Computed values

With PET-OMat-S (machine-learned potential), we obtain for Pb₄Se₃Te₂Zn [R3̄m] a second-order elastic constant C11 of 26.18 GPa, a second-order elastic constant C12 of 71.00 GPa, a second-order elastic constant C13 of 35.65 GPa, a second-order elastic constant C33 of 69.12 GPa and a second-order elastic constant C44 of 11.33 GPa.
Calculations on Ge₂NiPdPt₂ [P4̄m2] with MACE-MPA-0 (machine-learned potential) yield a second-order elastic constant C11 of 190.9 GPa, a second-order elastic constant C12 of 158.4 GPa, a second-order elastic constant C13 of 144.3 GPa, a second-order elastic constant C33 of 267.1 GPa and a second-order elastic constant C44 of -98.74 GPa.
With SevenNet-l3i5 (machine-learned potential), we obtain for Ga₄MnRh₂ [P4/mmm] a second-order elastic constant C11 of 168.0 GPa, a second-order elastic constant C12 of 91.75 GPa, a second-order elastic constant C13 of 113.1 GPa, a second-order elastic constant C33 of 154.0 GPa and a second-order elastic constant C44 of 24.89 GPa.
With MACE-MPA-0 (machine-learned potential), we obtain for Ba2OsAs2 [I4/mmm] a second-order elastic constant C11 of 40.59 GPa, a second-order elastic constant C12 of 37.17 GPa, a second-order elastic constant C13 of 4.85 GPa, a second-order elastic constant C33 of 88.43 GPa and a second-order elastic constant C44 of -3.55 GPa.
With PET-OMat-S (machine-learned potential), we obtain for AgAu₂Sb [P4/mmm] (using the Pd₂AgSb cell parameters) (remark: doubtful: it relaxed to a cell whose proportions differ from the given one's by over 8%) a second-order elastic constant C11 of 212.5 GPa, a second-order elastic constant C12 of 123.3 GPa, a second-order elastic constant C13 of 182.9 GPa, a second-order elastic constant C33 of 170.3 GPa and a second-order elastic constant C44 of 54.58 GPa.
Calculations on BCoMgPt₂ [P4/mmm] with DFT-PBEsol (remark: doubtful: the cell is unstable against strain in DFT) yield a second-order elastic constant C11 of 399.5 GPa, a second-order elastic constant C12 of 102.5 GPa, a second-order elastic constant C13 of 100.8 GPa, a second-order elastic constant C33 of 332.6 GPa and a second-order elastic constant C44 of 67.75 GPa.
With DFT-PBEsol, we obtain for AlNaS₂ [R3m] (remark: doubtful: the cell is unstable against strain in DFT) a second-order elastic constant C11 of 116.8 GPa, a second-order elastic constant C12 of 40.28 GPa, a second-order elastic constant C13 of 20.54 GPa, a second-order elastic constant C33 of 139.1 GPa and a second-order elastic constant C44 of -22.16 GPa.
Calculations on Ni₃Ru₅ [Im3̄m] with DFT-PBEsol (remark: doubtful: the cell is unstable against strain in DFT) yield a second-order elastic constant C11 of 209.9 GPa, a second-order elastic constant C12 of 326.4 GPa and a second-order elastic constant C44 of 182.2 GPa.
With DFT-PBEsol, we obtain for Zn4NiCuGa2 [P4/mmm] (remark: doubtful: the cell is unstable against strain in DFT) a second-order elastic constant C11 of 107.8 GPa, a second-order elastic constant C12 of 77.13 GPa, a second-order elastic constant C13 of 93.84 GPa, a second-order elastic constant C33 of 226.7 GPa and a second-order elastic constant C44 of 48.54 GPa.
Calculations on HNaO [R3m] with BLYP (remark: doubtful: the cell is unstable against strain in DFT) yield a second-order elastic constant C11 of 25.06 GPa, a second-order elastic constant C12 of 39.47 GPa, a second-order elastic constant C13 of 3.94 GPa, a second-order elastic constant C33 of 29.39 GPa and a second-order elastic constant C44 of 16.51 GPa.
Calculations on BPt₆Sc₂ [Fm3̄m] with DFT-r2SCAN (remark: doubtful: the cell is unstable against strain in DFT) yield a second-order elastic constant C11 of 249.2 GPa, a second-order elastic constant C12 of 196.8 GPa and a second-order elastic constant C44 of -81.46 GPa.
Calculations on CuSbU [P6₃/mmc] with DFT-r2SCAN (remark: doubtful: the cell is unstable against strain in DFT) yield a second-order elastic constant C11 of 93.85 GPa, a second-order elastic constant C12 of 122.9 GPa, a second-order elastic constant C13 of 59.67 GPa, a second-order elastic constant C33 of 120.3 GPa and a second-order elastic constant C44 of 74.39 GPa.
With MACE-MPA-0 (machine-learned potential), we obtain for Cu₄GaMnSnZn [P4/mmm] a second-order elastic constant C11 of 155.6 GPa, a second-order elastic constant C12 of 46.30 GPa, a second-order elastic constant C13 of 93.23 GPa, a second-order elastic constant C33 of 119.0 GPa and a second-order elastic constant C44 of 45.71 GPa.
Calculations on PbTa₈ [I4/mmm] with DFT-r2SCAN (remark: doubtful: the cell is unstable against strain in DFT) yield a second-order elastic constant C11 of 175.5 GPa, a second-order elastic constant C12 of 210.7 GPa, a second-order elastic constant C13 of 158.3 GPa, a second-order elastic constant C33 of 245.9 GPa and a second-order elastic constant C44 of 83.80 GPa.
With PET-OMat-S+D3(BJ) (machine-learned potential), we obtain for AgScSeTe [R3m] a second-order elastic constant C11 of 86.78 GPa, a second-order elastic constant C12 of 55.86 GPa, a second-order elastic constant C13 of 38.20 GPa, a second-order elastic constant C33 of 72.83 GPa and a second-order elastic constant C44 of 20.45 GPa.
Calculations on ordered AcY₂O₄I₀.₅Br₀.₅ [I4/mmm] with MACE-MPA-0+D3(BJ) (machine-learned potential) yield a second-order elastic constant C11 of 171.2 GPa, a second-order elastic constant C12 of 48.59 GPa, a second-order elastic constant C13 of 22.09 GPa, a second-order elastic constant C33 of 71.00 GPa and a second-order elastic constant C44 of -13.20 GPa.
Calculations on TiGe [P4/mmm] with DFT-HSE06 (remark: doubtful: the cell is unstable against strain in DFT) yield a second-order elastic constant C11 of 250.3 GPa, a second-order elastic constant C12 of 52.04 GPa, a second-order elastic constant C13 of 90.53 GPa, a second-order elastic constant C33 of 238.2 GPa and a second-order elastic constant C44 of 27.70 GPa.
Calculations on Cu₆Pb [R3̄m] with PET-OMAD-S (machine-learned potential) yield a second-order elastic constant C11 of 186.1 GPa, a second-order elastic constant C12 of 94.31 GPa, a second-order elastic constant C13 of 71.02 GPa, a second-order elastic constant C33 of 82.25 GPa and a second-order elastic constant C44 of 25.22 GPa.
With PET-MAD-S 1.6 (machine-learned potential), we obtain for ordered Sn₀.₅Ge₀.₅P [I4̄2d] a second-order elastic constant C11 of 90.86 GPa, a second-order elastic constant C12 of 51.47 GPa, a second-order elastic constant C13 of 24.12 GPa, a second-order elastic constant C33 of 46.71 GPa and a second-order elastic constant C44 of 18.41 GPa.
With PET-OMat-S (machine-learned potential), we obtain for NiPd₂Si₂ [P3m1] a second-order elastic constant C11 of 128.2 GPa, a second-order elastic constant C12 of 130.3 GPa, a second-order elastic constant C13 of 109.4 GPa, a second-order elastic constant C33 of 211.2 GPa and a second-order elastic constant C44 of 50.92 GPa.
With DFT-r2SCAN, we obtain for Ca2NiGa3Al4 [P-4m2] (remark: doubtful: the cell is unstable against strain in DFT) a second-order elastic constant C11 of 109.4 GPa, a second-order elastic constant C12 of 46.73 GPa, a second-order elastic constant C13 of 50.05 GPa, a second-order elastic constant C33 of 137.8 GPa and a second-order elastic constant C44 of -7.16 GPa.
Calculations on CFe₆Si₂ [P6̄2m] (FM) with DFT-PBEsol (remark: doubtful: the cell is unstable against strain in DFT) yield a second-order elastic constant C11 of 263.9 GPa, a second-order elastic constant C12 of 286.5 GPa, a second-order elastic constant C13 of 176.4 GPa, a second-order elastic constant C33 of 249.8 GPa and a second-order elastic constant C44 of 155.8 GPa.
Calculations on HgIn₇ [Fm3̄m] with SevenNet-l3i5 (machine-learned potential) yield a second-order elastic constant C11 of 24.68 GPa, a second-order elastic constant C12 of 28.56 GPa and a second-order elastic constant C44 of -2.13 GPa.
With DFT-r2SCAN, we obtain for AsBiLu₂ [P4/nmm] (remark: doubtful: the cell is unstable against strain in DFT) a second-order elastic constant C11 of -128.9 GPa, a second-order elastic constant C12 of 239.9 GPa, a second-order elastic constant C13 of 32.31 GPa, a second-order elastic constant C33 of 65.18 GPa and a second-order elastic constant C44 of -1.72 GPa.
Calculations on HgPbS₂ [P4̄m2] with MACE-MPA-0 (machine-learned potential) yield a second-order elastic constant C11 of 43.94 GPa, a second-order elastic constant C12 of 26.57 GPa, a second-order elastic constant C13 of 31.43 GPa, a second-order elastic constant C33 of 40.90 GPa and a second-order elastic constant C44 of -20.25 GPa.
With MACE-MPA-0 (machine-learned potential), we obtain for Sb₂Y [P4/nmm] a second-order elastic constant C11 of 90.72 GPa, a second-order elastic constant C12 of 60.39 GPa, a second-order elastic constant C13 of 29.27 GPa, a second-order elastic constant C33 of 67.30 GPa and a second-order elastic constant C44 of -48.52 GPa.
Calculations on ordered MnGa₀.₅Al₀.₅ [P4/mmm] with MACE-MPA-0 (machine-learned potential) yield a second-order elastic constant C11 of 74.80 GPa, a second-order elastic constant C12 of 118.9 GPa, a second-order elastic constant C13 of 104.1 GPa, a second-order elastic constant C33 of 207.4 GPa and a second-order elastic constant C44 of 85.51 GPa.
With DFT (LDA), we obtain for VCu [Pm-3m] (remark: doubtful: the cell is unstable against strain in DFT) a second-order elastic constant C11 of 158.2 GPa, a second-order elastic constant C12 of 226.7 GPa and a second-order elastic constant C44 of 93.11 GPa.
Calculations on As₂Cu₂Th [P3̄m1] with DFT-PBEsol (remark: doubtful: the cell is unstable against strain in DFT) yield a second-order elastic constant C11 of 192.6 GPa, a second-order elastic constant C12 of 66.89 GPa, a second-order elastic constant C13 of 70.61 GPa, a second-order elastic constant C33 of 188.8 GPa and a second-order elastic constant C44 of -26.91 GPa.
Calculations on Ta2Al3Ti2 [R-3m] with PET-OMat-S (machine-learned potential) yield a second-order elastic constant C11 of 199.1 GPa, a second-order elastic constant C12 of 103.2 GPa, a second-order elastic constant C13 of 80.35 GPa, a second-order elastic constant C33 of 218.9 GPa and a second-order elastic constant C44 of 27.05 GPa.
Calculations on InNiSn [R3m] with SevenNet-0 (machine-learned potential) yield a second-order elastic constant C11 of 52.46 GPa, a second-order elastic constant C12 of 54.25 GPa, a second-order elastic constant C13 of 46.64 GPa, a second-order elastic constant C33 of 81.51 GPa and a second-order elastic constant C44 of -15.73 GPa.
Calculations on BaCLa [P4/nmm] with MACE-MPA-0 (machine-learned potential) yield a second-order elastic constant C11 of 34.23 GPa, a second-order elastic constant C12 of 51.12 GPa, a second-order elastic constant C13 of 11.24 GPa, a second-order elastic constant C33 of 18.20 GPa and a second-order elastic constant C44 of 7.46 GPa.